First-principles data

With r²SCAN on r²SCAN+rVV10 geometries, we obtain for the adsorbed product of the step O-H* + VOCl3 → O-VOCl2* + HCl on α-cristobalite SiO2(101) with 4.9 single silanols per nm² (coverage 0.61 per nm²) (remark: the product may have lower forms) an adsorption-induced vacuum level shift ΔE_vac (relative to the surface without adsorbate) of -0.04 eV.